Simulation summary

CrK2H5 (P4/mmm, tetragonal) / WC / net moment: 0.00 μB per atom
FeCo2Rh (I-4m2), at 4 GPa / r2SCAN meta-GGA / net moment: 1.90 μB per atom
SrRuO3 (I4/mcm), +1% uniaxial strain along [001] / AM05 / net moment: 0.32 μB per atom [experimental value: unstrained SrRuO3 (GdFeO3-type orthorhombic perovskite, Pnma): saturation moment per atom 0.32 μB (approximate)]
NiBa2TeO6 (Fm-3m, cubic) / DFT (PBEsol) (remark: not the ground state) / net moment: 0.20 μB per atom
Ni3IrCo5 (P31m, trigonal) / r2SCAN meta-GGA / net moment: 1.35 μB per atom
MnTe2 (manganese ditelluride) (P-3m1, trigonal) / DFT-LDA / net moment: 0.72 μB per atom
Cu2Ga2O5 (R3m) / PBEsol+SOC / net moment: 0.21 μB per atom
Mn5Pb (Cmmm) / DFT (PBEsol) / net moment: 0.54 μB per atom
AgNi3Fe2 (P4/mmm, tetragonal) / rev-vdW-DF2 / net moment: 1.13 μB per atom
Fe2Ga2Ge (C2/m) / optB86b-vdW (remark: not the ground state) / net moment: 0.63 μB per atom
K2RbGd3S6 (C2/m, monoclinic) / r2SCAN meta-GGA / net moment: 1.75 μB per atom
TiVCo2P2 (P-4m2) / MS0 / net moment: 0.17 μB per atom